DFT results

* clean Ge(111)-(2×2) with adatoms, reaction Si(SiH3)4(g) → Si(SiH3)3* + SiH3* (dissociative adsorption; Si(SiH3)3 goes to the Ge adatom and SiH3 to the Ge rest atom) at an adatom and the nearest rest atom (bare Ge and bare Ge), 1.66 nm² cell: r2SCAN+rVV10 (remark: this method missed its lab check on barriers) activation barrier (from the adsorbed state) 0.51 eV, transition-state energy (relative to the separated reactants) -0.06 eV, reverse barrier 1.54 eV, overall barrier (largest rise from any state to a later one) 0.51 eV
* bare InAs(110), etch step (*As)(*AsCl)(*Cl)2InCl → the surface without it + InCl3(g) (InCl3 leaving; once the site has reacted with 3 Cl2), 1.57 nm² cell: rev-vdW-DF2//r2SCAN+rVV10 (remark: not checked against measurements; the products lie above the transition state; the saddle covers only part of the step) activation barrier 0.38 eV, overall barrier (largest rise from any state to a later one, desorption included) 1.38 eV
* amorphous phase of La$_2$Si$_2$O$_7$, reaction Si-O + HF → Si-F + H-O of one molecule with one Si-O bond, at one 1.61 Å bond picked for a low transition state, with the attacked Si bonded to 4 O, and the leaving O to 1 Si and 2 La at angles of 121° and 125° to the bond: rev-vdW-DF2 on r2SCAN+rVV10 geometries (remark: barely checked against measurements; a learned potential made the glass; other bonds change too; probably about 0.2 eV too low, to judge by coupled cluster on molecules; the search is unsure in glasses with a metal; includes the molecule's move from another atom, where it may react more easily; next to no barrier is left with zero-point energy; the attacked bond doesn't fully break) activation barrier (from the molecule's lowest state beside the bond) 0.01 eV
* clean AlN(10$\bar{1}$0), reaction MeOH → OMe* + H* (dissociative adsorption), 0.93 nm² cell: r2SCAN+rVV10 (remark: this method missed its lab check on barriers) activation barrier (from the adsorbed state) 0.08 eV, transition-state energy (relative to the separated reactants) -1.55 eV, reverse barrier 1.57 eV
* amorphous SiO2 with 4.1 OH per nm², reaction O-H* + O-Nb(NtBu)(NEt2)2* → (O)2Nb(NtBu)(NEt2)* + HNEt2 (later ligand exchange; following O-H* + Nb(NtBu)(NEt2)3 → O-Nb(NtBu)(NEt2)2* + HNEt2; the grafted Nb is bonded to one O of the surface), 1.45 nm² cell: r2SCAN+rVV10 (remark: this method missed its lab check on barriers; may be largely strain; one patch of a glass that a learned potential made) activation barrier (from the start of the path) 0.33 eV, reverse barrier (from the adsorbed products) 0.64 eV, overall barrier (largest rise from any state to a later one, desorption included) 0.59 eV
* hydroxylated α-Al$_2$O$_3$(0001) (15.3 bridging OH nm⁻²), reaction O-H* + SiMeCl3 → O-SiMeCl2* + HCl (first ligand exchange), 1.37 nm² cell: rev-vdW-DF2//r2SCAN+rVV10 (remark: r2SCAN+rVV10 missed its lab check on barriers) activation barrier (from the adsorbed state) 1.00 eV, transition-state energy (relative to the separated reactants) 0.52 eV, overall barrier (largest rise from any state to a later one, desorption included) 1.00 eV
* β-phase Si$_3$N$_4$(0001) at coverages of 6.0 OH nm⁻² and 6.0 NH nm⁻², reaction O-H* + AlMe3 → O-AlMe2* + CH4 (first ligand exchange), 1.50 nm² cell: HSE06-D3(BJ)//r2SCAN+rVV10 with a ωB97M-V cluster correction (remark: r2SCAN+rVV10 missed its lab check on barriers) activation barrier (from the adsorbed state) 0.76 eV, transition-state energy (relative to the separated reactants) -0.44 eV, reverse barrier (from the adsorbed products) 1.88 eV
* amorphous Si$_2$N$_2$O terminated with 1.7 NH$_2$, 3.4 OH and 3.4 NH groups per nm², etch step (*O)SiF3 + HF(g) → *OH + SiF4(g) (HF breaking the last Si-O back bond, with a neighbouring group of the surface as the proton's relay; once the site has reacted with 2 HF; the site also has a dative bond to *NH2), at the Si that starts bonded to F at 1.64, F at 1.64, F at 1.67, N at 1.74 and O at 1.77 Å, whose 1.77 Å bond breaks, 1.18 nm² cell: RPBE//r2SCAN+rVV10 (remark: r2SCAN+rVV10 missed its lab check on barriers; a higher saddle may lie on the way; its edge-sharing tetrahedra may be unusually reactive; one patch of a glass that a learned potential made; one site of one small amorphous model; other bonds change too; the reference surface relaxed to a lower form; the surface is metastable, as it has a lower form) activation barrier (from the adsorbed state) 1.36 eV, transition-state energy (relative to the separated reactants) 1.07 eV, reverse barrier (from the adsorbed products) 1.93 eV
* ZrO$_2$($\bar{1}$11) (monoclinic phase, bare surface), etch step *OH + *OH → *O + H2O(g) (H2O forming from OH and a neighbouring OH; once the site has reacted with 2 HCl), 1.33 nm² cell: ωB97M-V//r2SCAN+rVV10 (remark: not checked against measurements; the initial surface may have a lower form) activation barrier 1.65 eV, reverse barrier (from the adsorbed products) 0.74 eV
* amorphous Ta2O5 with 4.7 OH per nm², reaction O-H* + O-TiCl3* → (O)2TiCl2* + HCl (later ligand exchange; following O-H* + TiCl4 → O-TiCl3* + HCl; the grafted Ti is bonded to two O and one OH of the surface), 1.27 nm² cell: r2SCAN+rVV10 (remark: this method missed its lab check on barriers; may be largely strain; one patch of a glass that a learned potential made) activation barrier 0.79 eV, reverse barrier (from the adsorbed products) 0.39 eV
* bare Cu2O(111), reaction WF6 → WF5* + F* (dissociative adsorption), 1.24 nm² cell: r2SCAN+rVV10 (remark: this method missed its lab check on barriers; other bonds change too) activation barrier (from the adsorbed state) 0.14 eV, transition-state energy (relative to the separated reactants) -1.36 eV, reverse barrier 0.11 eV, overall barrier (largest rise from any state to a later one) 0.14 eV
* InN(0001):H, reaction N2H4(g) + H* → N2H3* + H2(g) (exchange with a surface group; the molecule's H atom bonds to the surface group's H atom, and the rest of the molecule stays on the surface) at a surface In atom, H on three top atoms in four, 1.30 nm² cell: RPBE//r2SCAN+rVV10 (remark: not checked against measurements; other bonds change too) activation barrier (from the adsorbed state) 0.79 eV, transition-state energy (relative to the separated reactants) -0.18 eV, reverse barrier (from the adsorbed state) 0.63 eV, overall barrier (largest rise from any state to a later one, desorption included) 0.79 eV